tetragonal Cs$_{2}$Rb$_{2}$Mg$_{4}$Sb$_{3}$As (space group I4mm, No. 107) / PBEsol (remark: without LO-TO splitting) / highest zone-center phonon: 274 cm-1